Simulation summary

Task: estimate the rev-vdW-DF2 result for Ti(NEtMe)4 adsorbed on bare C54-TiSi2(001) (coverage 0.64 per nm², intact) (remark: not checked against measurements; partly dissociated, with a bond stretched by over 18%; the thin slab distorts; the surface is metastable, as it has a lower form; at best metastable, as a reacted form is lower in r2SCAN+rVV10; a bond of the surface opens).
Answer: Ead (negative values indicate attraction to the surface) -2.25 eV

Task: estimate the rev-vdW-DF2 result for fluorine adatom on zinc-precovered ruthenium (0001) (13.8 × 10¹⁴ Zn atoms/cm²) (1.02 nm² cell) (remark: this method missed its lab check on clean surfaces; the surface itself rearranges).
Answer: adsorption energy, with more negative values meaning stronger binding -4.73 eV and ΔΔE_ads vs. clean surface (positive = weaker binding) -0.45 eV

Task: estimate the ωB97M-V//r2SCAN+rVV10 result for Si2Cl6 on amorphous Al2O3 with 7.2 OH/nm² (coverage 0.90 per nm², intact) (remark: not checked against measurements; one small patch, and a learned potential made the glass; the surface is metastable, as it has a lower form; a bond of the surface opens).
Answer: Ead (negative values indicate attraction to the surface) -1.50 eV

Q: What does CCSD(T)-corrected RPA+rSE//r2SCAN+rVV10 give for NH3 adsorbed on β-Si3N4(0001) with 6.0 F and 6.0 NH per nm² (coverage 0.67 per nm², intact) (remark: not checked against measurements)?
A: The Ead (negative values indicate attraction to the surface) is -0.39 eV.